Computed values

amorphous Hf64Mg36 oxide by r²SCAN (remark: a learned potential made the glass) -> static relative permittivity εr 16.0
amorphous Hf82Sr18 oxide by r²SCAN (remark: a learned potential made the glass) -> static relative permittivity εr 18.7
Sn-Al-Si-O glass (cation ratio Sn:Al:Si = 66:21:13) by r²SCAN (remark: a learned potential made the glass) -> static relative permittivity εr 13.2
(Al0.76B0.24)2O3 glass by r²SCAN (remark: a learned potential made the glass) -> static relative permittivity εr 6.91
amorphous Ba39Ge38La23 oxide by r²SCAN (remark: a learned potential made the glass) -> static relative permittivity εr 14.7
Si36.1Sr6.9O12.5N44.4 glass by r²SCAN (remark: a learned potential made the glass) -> static relative permittivity εr 8.53
amorphous Ge39As22Se39 by r²SCAN (remark: a learned potential made the glass) -> static relative permittivity εr 18.9
Ti-La-O glass (cation ratio Ti:La = 69:31) by r²SCAN (remark: a learned potential made the glass) -> static relative permittivity εr 28.0
(Al0.8La0.2)2O3 glass by r²SCAN (remark: a learned potential made the glass) -> static relative permittivity εr 12.0
IGTO glass (Sn:In:Ga = 73:16:11) by r²SCAN (remark: a learned potential made the glass) -> static relative permittivity εr 14.1
Si-Na-La-O glass (cation ratio Si:Na:La = 62:23:15) by r²SCAN (remark: a learned potential made the glass) -> static relative permittivity εr 7.18
Ga-In-Ge-O glass (cation ratio Ga:In:Ge = 55:40:5) by r²SCAN (remark: a learned potential made the glass) -> static relative permittivity εr 13.6
La-Si-O glass (cation ratio La:Si = 69:31) by r²SCAN (remark: a learned potential made the glass) -> static relative permittivity εr 18.6
Sr-doped SiO2 glass (19 cation % Sr) by r²SCAN (remark: a learned potential made the glass) -> static relative permittivity εr 6.03
La-Al-Si-O glass (cation ratio La:Al:Si = 71:20:9) by r²SCAN (remark: a learned potential made the glass) -> static relative permittivity εr 20.7
amorphous In39Si26Sn26Al9 oxide by r²SCAN (remark: a learned potential made the glass) -> static relative permittivity εr 11.2
Li-doped SiO2 glass (12 cation % Li) by r²SCAN (remark: a learned potential made the glass) -> static relative permittivity εr 4.54
IGTO glass (Sn:Ga:In = 54:25:21) by r²SCAN (remark: a learned potential made the glass) -> static relative permittivity εr 14.1
gallium-silver-arsenic-selenium glass (13 at.% Ga, 9 at.% Ag, 22 at.% As and 56 at.% Se) by r²SCAN (remark: a learned potential made the glass) -> static relative permittivity εr 12.4
Al-Sr-O glass (cation ratio Al:Sr = 65:35) by r²SCAN (remark: a learned potential made the glass) -> static relative permittivity εr 9.93
gallium-germanium-tellurium glass (22 at.% Ga, 5 at.% Ge and 73 at.% Te) by r²SCAN (remark: a learned potential made the glass) -> static relative permittivity εr 25.1
Hf22.7Mg6.2Zr5.5Si2.2O56.5N7 glass by r²SCAN (remark: a learned potential made the glass) -> static relative permittivity εr 19.5
arsenic-selenium-sulfur glass (25 at.% As, 51 at.% Se and 24 at.% S) by r²SCAN (remark: a learned potential made the glass) -> static relative permittivity εr 8.97
amorphous Al82La13Hf5 oxide by r²SCAN (remark: a learned potential made the glass) -> static relative permittivity εr 10.6